Simulation summary

We ran HSE06 on the (Al(Hf)–Y(Hf)) defect complex in o-hafnia (Pca2₁, #29) (ground-state structure at each charge state q) (remark: it may have changed its form; not checked against measurements) and found that its E_form(ε_biax = +2%) − E_form(ε_biax = 0), (001) plane, q = -2, E_F = E_V is -192 meV.